Simulation summary

Formula, Symmetry, System, Theory, Result, experimental value
Li2CaCeF8, I-4, -, r²SCAN+rVV10, average volume per atom 12.1 A^3/atom, -
In₇Pd₂Pr, "I4/mmm, #139", -, r²SCAN+rVV10, "maximum directional plasma frequency ω_p,max 5.72 eV; ħω_p,max − ħω_p,min 1.66 eV", -
YInSb2O8, P2/c, -, "a calculation of effective masses (r²SCAN on HSE06's structure, without spin-orbit coupling)", average effective mass of holes 7.98 m_e; DOS effective mass of electrons m_de 0.32 m_e; electron effective mass in the lightest direction 0.31 m_e; electron effective mass in the heaviest direction 0.37 m_e; CB to CB+1 separation ΔE at the CBM k-point 1.97 eV; hole density-of-states effective mass 8.89 m_e, -
Ga₂BaI₄, "I4/mmm, #139", -, r²SCAN+rVV10, E_form -0.98 eV per atom, -
AuSnP, Cc, -, optB86b-vdW, E_form -0.14 eV per atom, -
ZnMgNF, "R3̄m, #166", -, r²SCAN, net spin moment 0.00 Bohr magnetons per atom, -
rhenium monocarbide, "P6̄m2, #187", -, "PBE, from the Fermi surface", average plasma frequency 7.19 eV, -
sodium metaborate, "R3̄c, #167", -, r²SCAN, E_form -2.34 eV per atom, "NaBO2 (trigonal, R-3c): formation enthalpy -976 kJ/mol (298 K)"
K5CdP, P-6m2, -, GGA-PBEsol, phonon contribution to the resistivity at T = 300 K along the best-conducting axis 10.96 μΩ-cm; resistivity anisotropy ρ_max/ρ_min 7.24; electron-phonon resistivity at 77 K in the Ziman approximation 3.42 μΩ-cm; phonon-limited TCR at 300 K 0.34 % per K; Drude transport lifetime τ_tr at T = 300 K 33.7 fs; DFT-PBEsol intraband plasma frequency 3.08 eV, -
Ca2C, C2/m, -, r²SCAN, average volume per atom 29.6 A^3/atom, -
hexagonal GST-147, "P3̄m1, #164", -, r²SCAN+D4, theoretical density 6.30 g/cm3; signed distance to the hull of all other phases (positive above) -1 meV per atom, "density 6.503 g/cm³ (trigonal, calculated from lattice parameters)"
Cs2AlH5, I4mm, -, r²SCAN, E_form -0.31 eV per atom, -
CaPdCuGe2, I-4m2, "wavelength: 633, thickness: 10", GGA-PBEsol, "volume-normalized absorption cross-section of a small spherical particle in water, averaged over λ = 400–700 nm 22.3 μm² per μm³; volume-normalized absorption cross-section of a small spherical particle in water, averaged over λ = 700–1350 nm 7.9 μm² per μm³; mean interband contribution to Im ε between 800 and 2500 nm 18.7", -
cubic antiperovskite Ca₃PN, -, -, HSE06 with spin-orbit coupling where it matters, CBM effective mass 0.38 m_e, -
AuAgS, "Pbcm, #57", -, HSE, calculated E_g 1.30 eV, -
AlZnRbP₂, "P3m1, #156", -, r²SCAN, theoretical density 3.48 g/cm3; signed distance to the hull of all other phases (positive above) -14 meV per atom; atomization energy per atom 3.16 eV per atom, -